At the r2SCAN+D3(BJ)-ATM level, SnAl2Se (I-42d) (+3% biaxial strain in the (110) plane) shows a frequency of the lowest Γ-point optical mode (negative values denote imaginary frequencies) of 74.01 cm^-1.